{"compound": "Sr4As2Se", "space_group": "I-42d", "method": "DFT-r2SCAN", "volume per atom [A^3/atom]": 30.1}